First-principles data

NbN (100) (Fm3̄m) grown on BaSrTi₂O₆ (100) (I4mm) [perovskite (110)] | r2SCAN+rVV10 | closest atomic contact across the interface: 1.98 Å | interface dipole Δ: -0.641 eV
ZrC (100) (Fm3̄m) grown on Ga₂AsP (100) (P4̄m2) [zincblende (110)] | r2SCAN+rVV10 | closest atomic contact across the interface: 1.84 Å | interface dipole Δ: 0.0290 eV
P-31c Ti6O(0001) on P63/mmc MoSe2(0001) | r2SCAN+rVV10 (remark: this method failed a lab check: work of separation) | ideal work of separation: 1.71 J/m2
La₂O₃ (011̄1) (P3̄m1)/SrZn₂P₂ (0001) (P3̄m1), lattice match 2 | r2SCAN+rVV10 with HSE06 band edges | barrier height for holes going from La₂O₃ to SrZn₂P₂: -3.13 eV | barrier height for electrons going from SrZn₂P₂ to La₂O₃: 0.698 eV
Rh (110) (Fm3̄m) grown on GaSb (110) (F4̄3m), lattice match 2 | r2SCAN+rVV10 (remark: this method failed a lab check: work of separation) | ideal work of separation: 3.37 J/m2
interface between AgSi₃ and a-HfO₂ | DFT (r2SCAN) (remark: a learned potential made the glass) | workfunction of the detached gate metal: 4.68 eV | work of separation with slabs frozen at the interface geometry: 1.97 J/m2
KYS₂ (0001) (R3̄m) grown on Si (110) (Fd3̄m), lattice match 2 | r2SCAN+rVV10 | ideal work of separation: 0.345 J/m2 | closest atomic contact across the interface: 3.35 Å | interface dipole Δ: -3.00 eV
interface between Ru (0001) and SnO₂ (101) | r2SCAN+rVV10 with HSE06 band edges | electron injection barrier: 0.226 eV